Calculated properties

formula; symmetry; system; theory; remark; result; expt.
Ta2Os5GeB2; P4/mbm; (311) surface; DFT (PBEsol); -; electron work function 4.91 eV; -
galaxite (Al2MnO4); -; element: Mn; PBEsol+U+V (U and V by linear response); -; largest atomic magnetic moment from PBEsol+U+V 4.02 μB; -
ZrNb2Cl6; P-1; -; hybrid DFT (HSE06); -; theoretical bandgap energy 1.43 eV; -
MgGa2SnN4; P-421c; -; DFT (r2SCAN); -; "density 5.57 g/cm^3; decomposition energy (negative if stable) 67 meV/atom; cohesive energy 4.24 eV atom⁻¹"; -
K2Ag2PdTe3; P4/nmm; (001) surface; RPBE; relaxed again to a volume 12% larger than its try's; energy of oxygen adsorption with the revised Perdew–Burke–Ernzerhof (RPBE) functional 1.57 eV; -
weberite-type Na2O7Te2; -; -; DFT (r2SCAN); -; E_f -1.38 eV atom⁻¹; -
tetragonal Ca3Fe2Hf2O12Si; No. 142; -; a search for hops corrected in HSE06 (with a learned potential, which alone relaxed some or all structures); -; lowest barrier to long-range interstitial H migration with the HSE06 hybrid functional 0.89 eV; -
tetragonal Be4N4Zr; No. 125; -; DFT (r2SCAN); -; net magnetic moment μ 0.00 μB per atom; -
rhombohedral Hf6O; No. 148; -; DFT (r2SCAN); -; B0 135 GPa; -
orthorhombic CuKS3Ti; No. 63; -; hybrid DFT (HSE06); -; theoretical lowest direct bandgap 0.59 eV; -
BaSr3Mn2Ti2O12; Pmmm; neutral O vacancy, O-rich; DFT (r2SCAN); -; E_f 2.22 eV; -
triclinic Co2Cs4N7ReV; No. 2; -; hybrid DFT (HSE06); -; theoretical lowest direct bandgap 1.70 eV; -
monoclinic Al16NiPb7S16Se16; No. 3; -; HSEsol; -; net magnetic moment μ 0.00 μB per atom; -
orthorhombic Ba2HO2Pd; No. 71; -; r2SCAN+rVV10; -; E_f -1.87 eV atom⁻¹; -
monoclinic B2HfO5; No. 14; -; G0W0 with spin-orbit coupling; -; theoretical bandgap energy 7.17 eV; -
orthorhombic O5Ta2; No. 62; -; DFT (r2SCAN); -; "density 7.51 g/cm^3; decomposition energy (negative if stable) 46 meV/atom; cohesive energy 7.35 eV atom⁻¹"; "O5Ta2 (phase not stated): density 8.24 g/cm³; O5Ta2 (rhombic): cohesive energy 7.1745 eV per atom (0 K)"